Calculated properties

amorphous InGaZnO4, O atom (bonded to 3 Ga and 1 Zn; 2.65 Å from the defect) at an O vacancy holding one H (charge +1; as H on metal; the missing O was bonded to 1 In, 2 Ga and 1 Zn; nearest metals Ga at 1.9 Å, Zn at 2.1 Å, In at 2.3 Å, Ga at 2.5 Å and Ga at 2.9 Å); HSE06 on r2SCAN geometries (remark: such values missed their lab check; a learned potential made the glass); ¹⁷O NMR quadrupolar coupling parameter C_Q -3.12 MHz
amorphous In-Ga-Zn-O (In:Ga:Zn = 3:1:2), O atom (bonded to 1 In, 1 Ga and 2 Zn; 2.99 Å from the defect) at interstitial H (charge +1; as a hydroxyl; nearest metals Zn at 2.3 Å, Ga at 2.4 Å, Zn at 2.7 Å, In at 2.8 Å and Ga at 2.9 Å); r²SCAN (remark: such values missed their lab check; a learned potential made the glass); ¹⁷O NMR quadrupolar coupling parameter C_Q -2.07 MHz; ηQ 0.64
amorphous In-Ga-Zn oxide (In:Ga:Zn = 4:2:3), O atom (bonded to 3 In and 1 Zn; 3.54 Å from the defect) at interstitial H (charge -1; as a hydroxyl; nearest metals Zn at 2.4 Å, Zn at 2.4 Å, Ga at 2.5 Å, Zn at 2.6 Å and Ga at 2.8 Å); r²SCAN (remark: such values missed their lab check; a learned potential made the glass; it may ionize in a larger cell; metals trap two of the electrons, and in HSE06 such forms are almost never as stable as charge +1); ¹⁷O NMR quadrupolar coupling parameter C_Q -1.20 MHz; ηQ 0.24
amorphous In-Ga-Zn-O (In:Ga:Zn = 2:1:3), O atom (bonded to 1 Ga and 3 Zn at 1.88 to 2.06 Å), defect-free quenched configuration #1; r2SCAN with semicore states (remark: such values missed their lab check; a learned potential made the glass); ¹⁷O NMR quadrupolar coupling parameter C_Q -1.50 MHz